Q: What does PBEsol give for HfSi (P63/mmc) (remark: doubtful)?
A: The average Fermi velocity is 5.101 10⁵ m/s.